First-principles data

1. 1T-vanadium diselenide, +1% uniaxial deformation along [0001]: MGGAC computed band gap 0.00 eV
2. Ge2STe (space group Cm), -0.5% biaxial strain in the (001) plane: HSE06 computed band gap 0.94 eV
3. Al$_3$NSb$_2$ (space group I$\bar{4}$m2, no. 119): PBEsol computed band gap 0.00 eV
4. ordered Cd$_{0.8}$Hg$_{0.2}$S$_{0.8}$Te$_{0.2}$ (space group Imm2, no. 44): HSE06 computed band gap 1.08 eV
5. CsRbCaCl$_4$ (space group I4mm, no. 107), biaxially strained by -2.4% in the (001) plane: MS2 computed band gap 5.77 eV
6. copper(II) sulfide (space group Pmmn, no. 59): r2SCAN+D3(BJ) computed band gap 0.00 eV
7. ordered Zn$_{0.75}$Hg$_{0.25}$S$_{0.75}$Te$_{0.25}$ (space group Pmm2, no. 25): PBEsol+D3(BJ) computed band gap 0.00 eV
8. Sr$_4$S$_3$O (space group C2/m, no. 12): DD-PBE0 computed band gap 3.73 eV
9. SeICl (space group P1, no. 1): evGW0@r2SCAN computed band gap 2.51 eV
10. Ge$_3$Se$_4$O$_2$ (space group P1, no. 1), biaxially strained by -1.2% in the (010) plane: DD-r2SCANH computed band gap 2.57 eV
11. NbMoRuPt (space group Ama2, no. 40): PBEsol computed band gap 0.00 eV
12. In4GaSb5 (space group Imm2): r2SCAN (remark: doubtful: the gap is so narrow that the bands may be crossed or inverted) computed band gap 0.02 eV; vs measured: Ga0.2In0.8Sb (alloy, F-43m): band gap = 0.23 eV (polycrystal, 300 K, electrical and optical)
13. InGa$_2$N$_3$ (space group Imm2, no. 44), 5 GPa: SCAN0 computed band gap 2.91 eV
14. Hf$_4$AgSnN$_2$ (space group P$\bar{6}$m2, no. 187): HISS computed band gap 0.00 eV
15. delta′-niobium nitride, biaxially strained by -0.5% in the (11$\bar{2}$0) plane: HSE06 computed band gap 0.00 eV; vs measured: unstrained NbN (δ, cubic, Fm-3m): band gap = 0 eV (a metal, no gap)
16. MgScHf (space group P4/nmm, no. 129): PBEsol computed band gap 0.00 eV
17. InGa$_2$AsSb$_2$ (space group P3m1, no. 156), biaxially strained by -3% in the (10$\bar{1}$0) plane: vdW-DF-cx computed band gap 0.00 eV
18. K$_2$Li$_4$BiSb (space group Pmm2, no. 25), -2.25% strain along [001], no Poisson relaxation: HSE06 computed band gap 1.18 eV
19. CaLa2InN (space group P4/mmm), on the lattice of SrLa2InN: HSE06 computed band gap 0.00 eV
20. Ba3Cr2S6 (space group I4/mmm): r2SCAN computed band gap 0.00 eV
21. aluminum monotelluride (space group R3m, no. 160), 2 GPa: r2SCANh computed band gap 1.29 eV
22. ordered In$_{1.5}$Al$_{0.5}$AsBi (space group Fmm2, no. 42), using the In$_3$AlAs$_2$Sb$_2$ cell parameters: r2SCAN computed band gap 0.00 eV
23. dihafnium sulfide (space group P6$_3$/mmc, no. 194), biaxially strained by +2.4% in the (10$\bar{1}$0) plane: HSE06 computed band gap 0.00 eV
24. Lu$_2$AsBi (space group R$\bar{3}$m, no. 166), biaxially strained by +1.2% in the (0001) plane: PBEsol computed band gap 0.00 eV